* Mo$_2$IrO$_6$ (P-3m1): PBEsol (remark: not the ground state) cell volume per atom 9.8 Å3/atom
* TiSeS (P-4m2): r2SCAN cell volume per atom 21.1 Å3/atom
* Ba$_6$Re$_2$N$_6$O (R-3): MS-PBEl D(E) averaged from about 0.4 eV below to about 0.4 eV above E$_F$ 0.527 states/eV per atom, largest on-site spin moment 0.000 Bohr magnetons
* Na$_2$HgGeS$_4$ (I-42m): PBEsol stiffness matrix element C13 29.35 GPa, stiffness matrix element C33 62.01 GPa, stiffness matrix element C44 0.74 GPa, isotropic Poisson ratio (VRH) 0.430
* NaClF (I4/mmm): HSE06 calculated direct band gap 3.856 eV
* V3Co (Pm-3n), +1% uniaxial strain along [110]: r2SCAN cell volume per atom 12.3 Å3/atom
* Zr$_3$Co$_3$Zn$_2$Hg (Amm2), (001) in-plane biaxial strain of -3%: HISS magnetization M 0.39 μ_B/atom
* CdO (Fm-3m): r2SCAN isotropic shear modulus μ (Hill approximation) 53.90 GPa, polycrystalline Young's modulus (Hill) 144.4 GPa, stiffness matrix element C11 226.5 GPa, stiffness matrix element C12 111.7 GPa, stiffness matrix element C44 51.68 GPa, isotropic Poisson ratio (VRH) 0.340
* Sc2AsSb (R-3m), +1.5% biaxial strain in the (10-10) plane: mBEEF D(E) averaged from about 0.2 eV below to about 0.2 eV above E$_F$ 0.155 states/eV per atom, average v$_F$ 6.431 10⁵ m/s
* In$_2$Al$_3$PAs$_4$ (Imm2): LAK calculated direct band gap 2.019 eV
* Si2H7NS (Cc), +1.5% biaxial strain in the (001) plane, other dimensions held: DD-r²SCANH calculated electronic band gap 5.25 eV
* B4P2AsSb (P3m1): PET-OMAD-S (machine-learned potential) cell volume per atom 13.6 Å3/atom
* Au$_2$Cu$_3$NiGa$_2$ (Amm2): HSE06 formation energy per atom -0.12 eV per atom
* MgFeIrSn (F-43m): r2SCAN theoretical density 10.30 g/cm3, average nearest-neighbor distance ⟨d$_{NN}$⟩ 2.736 Å, lattice parameter along the a axis 6.318 Å, average of the 8 shortest interatomic distances from the Fe site 2.736 Å
* CaIn$_2$O$_4$ (Fd-3m): BEEF-vdW isotropic shear modulus μ (Hill approximation) 38.22 GPa, polycrystalline Young's modulus (Hill) 103.3 GPa, stiffness matrix element C11 144.2 GPa, stiffness matrix element C12 101.3 GPa, stiffness matrix element C44 56.28 GPa
* Ni$_3$Fe (P6$_3$/mmc): HSE06 isotropic Poisson ratio (VRH) 0.394, speed of sound (longitudinal, polycrystalline) 5.085 km s⁻¹, v$_t$ (polycrystal) 2.126 km s⁻¹, Debye temperature Θ$_D$ from the average sound velocity 319.8 K [expt.: Ni3Fe (phase not stated): Debye temperature = 400 K (calorimetric, approximate value, specific heat)]